Computed values

Q: What does r2SCAN give for an O atom (neighbours Ga at 1.85 Å (which has 4 O), Zn at 2.01 Å (2 O), In at 2.11 Å (5 O); 3.26 Å from the defect) at an O vacancy with one H 2.2 Å away (charge -1; as H on metal; the missing O was bonded to 1 Ga and 2 Zn; the metals nearest to the vacant site are Zn at 1.6 Å, Ga at 1.7 Å, Zn at 1.7 Å, Zn at 2.7 Å and Zn at 3.3 Å) in InGaZnO4 (amorphous) (remark: such values missed their lab check; a learned potential made the glass; it may ionize in a larger cell; metals trap two of the electrons, and in HSE06 such forms are almost never as stable as charge +1)?
A: The ¹⁷O C_Q is 5.82 MHz and the η (EFG) is 0.24.

Task: estimate the r²SCAN with HSE06 band edges + a polaron self-interaction correction result for substitutional Ca on the Zr site (CaZr) in ordered Hf0.5Zr0.5O2 [Cmmm] (remark: such peaks were too low in GaN).
Answer: peak emission energy Eem for electron capture at charge -1 (if radiative) 3.16 eV

Q: What does harmonic transition-state theory on rev-vdW-DF2 give for the reaction Ir(MeCp)(chd)* → Ir(chd)* + (MeCp)* on Ir(211) precovered with 7.7 CO per nm² (1.82 nm² cell, chd: 1,3-cyclohexadiene) (remark: this method missed its lab check on clean surfaces' barriers; any barrier to entering the layer is left out; may be too fast, as any rise to the separated fragments isn't counted)?
A: The decadic logarithm of the reactive sticking coefficient at 300 °C in the absence of blocking by the layer is 0.0.

Q: What does r²SCAN+rVV10 give for a Zn atom (in C2H5Zn; bonded to C, and to 3 Ru of the surface) of reacted ZnEt2 (split into C2H5Zn (on Ru) and C2H5 (on Ru)) on 0.25 ML O(hcp)/Ru(0001)-(2×2) (at a coverage of 0.57/nm²) (remark: other products may be lower)?
A: The bond distance R(Zn–C) is 1.95 Å, the shortest Zn–Ru_surf bond distance is 2.62 Å, the length of the longest bond from zinc to surface ruthenium is 2.69 Å and the height above the topmost non-hydrogen atom of the adsorbate-free surface is 1.0 Å.